Crystal, System, Method, Remark, Result
the aqueous reaction CH3COOH + Ti(OH)3(NHTi(OH)3) → Ti(OH)3(OC(O)(CH3)) + Ti(OH)3(NH2), "undissociated molecules at 1 mol/L in pure water, no explicit solvent", r²SCAN-D4/SMD//B3LYP-D4, checked against only a few measurements, G(products) − G(reactants) at 25 °C -67.7 kJ/mol
aqueous reaction with reactants HF and SiH2(OSiH3)2 and products SiH2F(OSiH3) and SiH3(OH), "non-ionized species at 1 mol·L⁻¹ in pure water, solvent not modeled explicitly", ωB97M-V/C-PCM//B3LYP-D4, checked against only a few measurements, G(products) − G(reactants) at 25 °C -24.3 kJ/mol
aqueous reaction CH3COOH + Zn(OH)(OZn(OH)(H2O)2)(H2O)2 → Zn(OH)(OC(O)(CH3))(H2O)2 + Zn(OH)2(H2O)2, "non-ionized species at 1 mol·L⁻¹ in pure water, solvent not modeled explicitly", r²SCAN-D4/SMD//B3LYP-D4, checked against only a few measurements, G(products) − G(reactants) at 25 °C 20.1 kJ/mol
the aqueous reaction H3PO4 + Si(OH)3(CH2SiH3) → SiH3(CH3) + Si(OH)3(OP(O)(OH)2), "undissociated molecules at 1 mol/L in pure water, no explicit solvent", LC-ωPBE-D3(BJ)/SMD//B3LYP-D4, checked against only a few measurements, G(products) − G(reactants) at 25 °C -83.9 kJ/mol
forward reaction of the aqueous equilibrium H2O + [SiH2(OH)(BH3)]⁻ ⇌ SiH2(OH)2 + [BH4]⁻, "non-ionized species at 1 mol·L⁻¹ in pure water, solvent not modeled explicitly", LC-ωPBE-D3(BJ)/SMD//B3LYP-D4, checked against only a few measurements, G(products) − G(reactants) at 25 °C -93.5 kJ/mol
forward reaction of the aqueous equilibrium H2O2 + [Si(OH)3(SiH2BH3)]⁻ ⇌ H2O + [Si(OH)3(OSiH2BH3)]⁻, "non-ionized species at 1 mol·L⁻¹ in pure water, solvent not modeled explicitly", LC-ωPBE-D3(BJ)/SMD//B3LYP-D4, checked against only a few measurements, G(products) − G(reactants) at 25 °C -536.5 kJ/mol
NH2OH + In(OH)2(OIn(OH)2(H2O))(H2O) → In(OH)2(ONH2)(H2O) + In(OH)3(H2O) in aqueous solution, "non-ionized species at 1 mol·L⁻¹ in pure water, solvent not modeled explicitly", DLPNO-CCSD(T)/CBS//B3LYP-D4 plus ωB97M-V/SMD solvation, checked against only a few measurements, G(products) − G(reactants) at 25 °C 19.2 kJ/mol
the aqueous reaction H2O + Ti(OH)3(OTi(OH)3) → Ti(OH)4 + Ti(OH)4, "undissociated molecules at 1 mol/L in pure water, no explicit solvent", ωB97M-V/SMD//B3LYP-D4, checked against only a few measurements, G(products) − G(reactants) at 25 °C 10.6 kJ/mol; change in electronic energy on reaction 41.7 kJ/mol
aqueous reaction with reactants CH3C(O)OOH and Ge(SiH3)(OSiH3)3 and products CH3COOH and Ge(OSiH3)4, "non-ionized species at 1 mol·L⁻¹ in pure water, solvent not modeled explicitly", DLPNO-CCSD(T)/CBS//B3LYP-D4 plus ωB97M-V/SMD solvation, checked against only a few measurements, G(products) − G(reactants) at 25 °C -443.1 kJ/mol
aqueous reaction with reactants H2O2 and Ge(OH)(SiH3)3 and products H2O and Ge(OH)(SiH3)2(OSiH3), "non-ionized species at 1 mol·L⁻¹ in pure water, solvent not modeled explicitly", PBE0-D3(BJ)/SMD//B3LYP-D4, checked against only a few measurements, G(products) − G(reactants) at 25 °C -417.7 kJ/mol
aqueous reaction with reactants HOCl and GeH2(GeH3)2 and products HCl and GeH2(GeH3)(OGeH3), "non-ionized species at 1 mol·L⁻¹ in pure water, solvent not modeled explicitly", ωB97M-V/SMD//B3LYP-D4, checked against only a few measurements, G(products) − G(reactants) at 25 °C -256.7 kJ/mol; change in electronic energy on reaction -259.5 kJ/mol
aqueous reaction with reactants H2O2 and GeH2F(GeH3) and products H2O and GeHF(OH)(GeH3), "non-ionized species at 1 mol·L⁻¹ in pure water, solvent not modeled explicitly", LC-ωPBE-D3(BJ)/SMD//B3LYP-D4, checked against only a few measurements, G(products) − G(reactants) at 25 °C -376.3 kJ/mol
the aqueous reaction H3PO4 + Si(OH)(NHSiH3)3 → SiH3(NH2) + Si(OH)(NHSiH3)2(OP(O)(OH)2), "undissociated molecules at 1 mol/L in pure water, no explicit solvent", r²SCAN-D4/SMD//B3LYP-D4, checked against only a few measurements, G(products) − G(reactants) at 25 °C -40.9 kJ/mol
aqueous reaction with reactants H2O and SiH2(OH)(SiH2F) and products SiH3F and SiH2(OH)2, "non-ionized species at 1 mol·L⁻¹ in pure water, solvent not modeled explicitly", PBE0-D3(BJ)/SMD//B3LYP-D4, checked against only a few measurements, G(products) − G(reactants) at 25 °C -107.3 kJ/mol
aqueous reaction with reactants NH2OH and SiF2(OH)(OSiH3) and products SiF2(OH)(ONH2) and SiH3(OH), "non-ionized species at 1 mol·L⁻¹ in pure water, solvent not modeled explicitly", ωB97M-V/SMD//B3LYP-D4, checked against only a few measurements, G(products) − G(reactants) at 25 °C 20.2 kJ/mol; change in electronic energy on reaction 22.6 kJ/mol
aqueous reaction with reactants HF and GeCl(OH)2(OGeH3) and products GeH3(OH) and GeFCl(OH)2, "non-ionized species at 1 mol·L⁻¹ in pure water, solvent not modeled explicitly", LC-ωPBE-D3(BJ)/SMD//B3LYP-D4, checked against only a few measurements; the continuum hydrates HF too weakly, G(products) − G(reactants) at 25 °C -17.2 kJ/mol
aqueous reaction CH3COOH + Si(OH)3(OAl(OH)2(H2O)) → Al(OH)2(OC(O)(CH3))(H2O) + Si(OH)4, "non-ionized species at 1 mol·L⁻¹ in pure water, solvent not modeled explicitly", ωB97M-V/C-PCM//B3LYP-D4, checked against only a few measurements, G(products) − G(reactants) at 25 °C 8.4 kJ/mol
aqueous reaction H2O2 + H8OSi4 (SMILES O[SiH]1[SiH2][SiH2][SiH2]1) → H2O + H8O2Si4 (SMILES O[SiH]1O[SiH2][SiH2][SiH2]1), "non-ionized species at 1 mol·L⁻¹ in pure water, solvent not modeled explicitly", r²SCAN-D4/SMD//B3LYP-D4, checked against only a few measurements, G(products) − G(reactants) at 25 °C -537.2 kJ/mol
aqueous reaction with reactants H2O2 and Si(OH)3(OSiH3) and products Si(OH)3(OOH) and SiH3(OH), "non-ionized species at 1 mol·L⁻¹ in pure water, solvent not modeled explicitly", ωB97M-V/C-PCM//B3LYP-D4, checked against only a few measurements, G(products) − G(reactants) at 25 °C 28.2 kJ/mol
the aqueous reaction HF + SiH(OH)(PH2)(SiH3) → SiF(OH)(PH2)(SiH3) + H2, "undissociated molecules at 1 mol/L in pure water, no explicit solvent", r²SCAN-D4/SMD//B3LYP-D4, checked against only a few measurements; the continuum hydrates HF too weakly, G(products) − G(reactants) at 25 °C -120.5 kJ/mol
aqueous reaction H3PO4 + [Si(OH)3(OIn(OH)3)]⁻ → [P(O)(OH)2(OIn(OH)3)]⁻ + Si(OH)4, "non-ionized species at 1 mol·L⁻¹ in pure water, solvent not modeled explicitly", DLPNO-CCSD(T)/CBS//B3LYP-D4 plus ωB97M-V/SMD solvation, checked against only a few measurements, G(products) − G(reactants) at 25 °C -42.7 kJ/mol
the aqueous reaction Si(NH2)4 + H2O → NH3 + Si(OH)(NH2)3, "undissociated molecules at 1 mol/L in pure water, no explicit solvent", ωB97M-V/C-PCM//B3LYP-D4, checked against only a few measurements, G(products) − G(reactants) at 25 °C -54.9 kJ/mol
aqueous reaction with reactants HF and SiH(OH)(AsH2)(SiH3) and products SiF(OH)(AsH2)(SiH3) and H2, "non-ionized species at 1 mol·L⁻¹ in pure water, solvent not modeled explicitly", DLPNO-CCSD(T)/CBS//B3LYP-D4 plus ωB97M-V/SMD solvation, checked against only a few measurements; the continuum hydrates HF too weakly, G(products) − G(reactants) at 25 °C -110.7 kJ/mol
aqueous reaction with reactants HF and Si(OSiH3)4 and products SiF(OSiH3)3 and SiH3(OH), "non-ionized species at 1 mol·L⁻¹ in pure water, solvent not modeled explicitly", ωB97M-V/C-PCM//B3LYP-D4, checked against only a few measurements, G(products) − G(reactants) at 25 °C -21.8 kJ/mol